Calculated properties

We ran r2SCAN+U on Ni2FeSbO6 (R3) and found that its net magnetization is 0.50 Bohr magnetons per atom. When perovskite VCdO₃ (Pnma) is calculated with r2SCAN (remark: the magnetic order is undecided), the net magnetization is 0.20 Bohr magnetons per atom. When ZrHf₃Sr₂₄O₃₂ (Pm3̄m) is calculated with r2SCAN, the net magnetization is 0.00 Bohr magnetons per atom. When SnZnAg₂TeSe₃ (Cm) is calculated with r2SCAN+rVV10, the net magnetization is 0.00 Bohr magnetons per atom.